Calculated properties

triclinic AgSO4·H2O (P-1, No. 2) by r²SCAN -> magnetic transition temperature (MFA) 27 K, Curie-Weiss temperature θ_CW -8.6 K, bandwidth of the spin-wave dispersion 20 meV, fastest spin-wave speed 7.5 km/s, min. magnon speed 0.27 km/s
orthorhombic Hf2Zn3Ga (Fmmm, No. 69) by r²SCAN -> CIELAB lightness L* 74, CIELAB a* (+ red, − green) -1, b* (CIELAB color) 6, metric chroma C*_ab 6